When interstitial Au in rhombohedral Sb2Te3 [R-3m] is calculated with r2SCAN+rVV10, the distance from the Au atom to its nearest neighbour, Sb (charge -1) is 2.60 Å.